Calculated properties

formula; system; functional; remark; 0 K thermochemical threshold energy [eV]
gas-phase electron-impact dissociative ionization e + NHF2 → NF2⁺ + H + 2e; -; ωB97M-V//ωB97X-D3(BJ); not checked against measurements; 14.62
the gas-phase dissociative electron attachment e⁻ + Ir(hfac)(cod) → Ir(cod) + hfac⁻; cod: 1,5-cyclooctadiene, hfac: hexafluoroacetylacetonato; r2SCAN-D4//ωB97X-D3(BJ); not checked against measurements; 1.47
the gas-phase dissociative ionization e⁻ + Hf(CH2Ph)Cl3 → HfCl3⁺ + CH2Ph + 2 e⁻; -; r2SCAN-D4//ωB97X-D3(BJ); not checked against measurements; 10.57
gas-phase dissociative electron attachment e⁻ + TiF4(SMe2) → TiF3(SMe2) + F⁻; -; r2SCAN-D4//ωB97X-D3(BJ); not checked against measurements; 2.55
the gas-phase ion-pair formation e⁻ + 1,3-C4F6 → CF2CFCFCF⁺ (rearranged) + F⁻ + e⁻; parent molecule: hexafluoro-1,3-butadiene; r2SCAN-D4//ωB97X-D3(BJ); not checked against measurements; 9.23
gas-phase ion-pair formation e⁻ + Rh(acac)(CO) → Rh(acac)⁻ + CO⁺ + e⁻; acac: acetylacetonato; PBE0-D3(BJ)//ωB97X-D3(BJ); "not checked against measurements; a ground state's spin is unsure"; 15.74
gas-phase dissociative ionization e⁻ + B(CH2Ph)Cl2 → B(CH2Ph)Cl + Cl⁺ + 2 e⁻; -; PBE0-D3(BJ)//ωB97X-D3(BJ); not checked against measurements; 18.12
dissociative attachment process e + SeO(OH)2 → O⁻ + Se(OH)2 in the gas phase; -; r2SCAN-D4//ωB97X-D3(BJ); not checked against measurements; 2.80
gas-phase dissociative electron attachment e⁻ + ZrCl3(StBu) → ZrCl3⁻ + StBu; -; ωB97M-V//ωB97X-D3(BJ); "not checked against measurements; a ground state's spin is unsure"; 2.17
dissociative attachment process e + ScCl3 → Cl⁻ + ScCl2 in the gas phase; -; CCSD(T)//ωB97X-D3(BJ); not checked against measurements; 1.93
process e⁻ + PH(NH2) → PH⁻ + NH2 (DEA, gas phase); -; PBE0-D3(BJ)//ωB97X-D3(BJ); "not checked against measurements; a structure keeps a stray imaginary mode"; 2.33
the gas-phase dissociative electron attachment e⁻ + CrO2I2 → CrO2I + I⁻; -; ωB97M-V//ωB97X-D3(BJ); "not checked against measurements; unsure, as CCSD(T) disagrees; the double hybrid and the other functionals disagree"; -1.45
the gas-phase ion-pair formation e⁻ + SiHBr → SiH⁺ + Br⁻ + e⁻; -; PBE0-D3(BJ)//ωB97X-D3(BJ); not checked against measurements; 8.57
dissociative attachment process e + MoI2 → I⁻ + MoI in the gas phase; -; ωB97M-V//ωB97X-D3(BJ); not checked against measurements; -0.47
gas-phase dissociative electron attachment e⁻ + GaCl(OiPr) → GaCl + OiPr⁻; -; PBE0-D3(BJ)//ωB97X-D3(BJ); not checked against measurements; -0.13
the gas-phase dissociative ionization e⁻ + MoEtCl4 → MoCl4 + C2H5⁺ + 2 e⁻; -; B2GP-PLYP-D3(BJ)//ωB97X-D3(BJ); not checked against measurements; 9.16
the gas-phase dissociative ionization e⁻ + Ru(allyl)Br(CO)2 → Ru(allyl)(CO)2⁺ + Br + 2 e⁻; -; ωB97M-V//ωB97X-D3(BJ); not checked against measurements; 9.75
O atom elimination from Hf(O)H2 upon gas-phase electron capture to leave the HfH2⁻ anion; -; B2GP-PLYP-D3(BJ)//ωB97X-D3(BJ); "not checked against measurements; spin-contaminated"; 7.54
the gas-phase dissociative electron attachment e⁻ + disilazane → SiH3NH⁻ + SiH3; -; B2GP-PLYP-D3(BJ)//ωB97X-D3(BJ); not checked against measurements; 2.68
gas-phase ion-pair formation e⁻ + SeH(vinyl) → Se(vinyl)⁺ (rearranged) + H⁻ + e⁻; -; CCSD(T)//ωB97X-D3(BJ); "not checked against measurements; a ground state's spin is unsure"; 10.84
gas-phase dissociative ionization e⁻ + pyrrolidine → NC4H8 + H⁺ + 2 e⁻; -; PBE0-D3(BJ)//ωB97X-D3(BJ); -; 17.30
gas-phase dissociative electron attachment e⁻ + Ir(hfac)(CO)2 → Ir(CO)2⁻ + hfac; hfac: hexafluoroacetylacetonato; ωB97M-V//ωB97X-D3(BJ); not checked against measurements; 2.91
gas-phase electron-impact dissociative ionization e + OsOCl3 → OsOCl2⁺ + Cl + 2e; -; r2SCAN-D4//ωB97X-D3(BJ); not checked against measurements; 11.70
F atom elimination from ZrOF2 upon gas-phase electron capture to leave the ZrOF⁻ anion; -; ωB97M-V//ωB97X-D3(BJ); not checked against measurements; 5.09